Simulation summary

compound, symmetry, system, functional, remark, result, measured
S7TaTeW3, "P1, #1", -, HSE06+D3(BJ), doubtful, D(E) averaged from about 0.4 eV below to about 0.4 eV above EF 0.194 states/eV per atom, -
copper indium sulfide(1 0 0) surface, "Pnma, #62", 12.8 Å slab, r2SCAN, -, ionization potential (IP) 5.91 eV, CuInS2 (I-42d): ionisation energy = 5.05 eV
As3BiS6, "P2_1/m, #11", "two-dimensional structure, 1-layer slab", HSE06+D3, -, ionization potential (IP) 5.71 eV, -
PbO, P63mc, "sheet, 2 layers", vdW-DF-cx, doubtful, ionization potential (IP) 4.24 eV, -
FeCoNi5Pt, Immm, -, r2SCAN, -, volume per atom 11.5 Å^3/atom, -
Au2CuSn3, P6322, "(11-20) surface, 11.1 Å film", r2SCAN, -, surface energy γ 0.70 J/m2, -
Ge6S2Se3Te, "P1, #1", -, PET-MAD-S 1.6 (machine-learned potential), doubtful: it relaxed to a cell whose proportions differ from the given one's by over 8%, arithmetic mean of the Voigt and Reuss shear moduli 15.08 GPa; VRH Young's modulus 37.05 GPa; highest Γ-point phonon frequency of the simulation cell 257.1 1/cm; isotropic Poisson ratio (VRH) 0.228; vL (polycrystal) 2.942 km s⁻¹; aggregate shear-wave velocity VS 1.746 km s⁻¹, -
MnO8Sb2Sn, "Cmmm, #65", "point defect V_O⁰ (next to 1 Mn, 1 Sb and 1 Sn), 24 atoms per supercell", PBEsol+DMFT, not the ground state, long-time d-shell moment in the paramagnet (maximum over sites) 4.794 μB; largest instantaneous d-shell magnetic moment 4.816 μB, -